First-principles data

## monoclinic BaNI (space group C2/m, no. 12)
r²SCAN+rVV10 results
calculated band gap: 0.00 eV

## orthorhombic KLiHfSe₃ (space group Cmcm, no. 63)
r²SCAN results
electronic permittivity: 6.36
lowest optical vibration: 37 cm⁻¹
highest vibration at Γ, with the longitudinal shift: 463 cm⁻¹
largest principal refractive index: 2.78
largest principal Born charge of Hf: 7.54 e